DFT results

Ni₄SbSn₃ (space group Cm)
functional: DFT-PBEsol
DOS near EF (about ±0.2 eV): 0.476 states/eV per atom